First-principles data

In2Al3P5 [R3m]; SevenNet-l3i5+D3(BJ) (machine-learned potential); minimum optical phonon frequency ω_min at the Γ point (imaginary modes negative): 42.92 cm⁻¹
ScIr2Ga4 [R-3m]; MACE-MPA-0 (machine-learned potential); minimum optical phonon frequency ω_min at the Γ point (imaginary modes negative): 64.10 cm⁻¹
Zr6Zn7 [R-3m]; MACE-MPA-0 (machine-learned potential); minimum optical phonon frequency ω_min at the Γ point (imaginary modes negative): 67.01 cm⁻¹
Fe3PtNi4 [C2/m]; EAM (force field); minimum optical phonon frequency ω_min at the Γ point (imaginary modes negative): 88.40 cm⁻¹
Fe2Co3Cu3 [P-4m2]; PET-OMat-S (machine-learned potential); minimum optical phonon frequency ω_min at the Γ point (imaginary modes negative): 138.8 cm⁻¹
RbMgCuTe2 [I-4m2]; PET-MAD-S 1.6 (machine-learned potential); minimum optical phonon frequency ω_min at the Γ point (imaginary modes negative): 56.51 cm⁻¹
Zn2SnSiAs4 [I-42m]; PET-MAD-S 1.6 (machine-learned potential); minimum optical phonon frequency ω_min at the Γ point (imaginary modes negative): 72.89 cm⁻¹
C3H5N3O4 [Cc], under 3 GPa; r²SCAN+D3(BJ); minimum optical phonon frequency ω_min at the Γ point (imaginary modes negative): 71.63 cm⁻¹